1. HfSiO4 [I41/amd], (110) surface, 9.3 Å film: DFT-HSE06 E_vac − E_CBM 2.98 eV
2. barium hydride chloride, thin (100)-oriented layer, around 9 angstroms thick, outermost barium swapped out for calcium: DFT-PBEsol E_vac − E_CBM 2.15 eV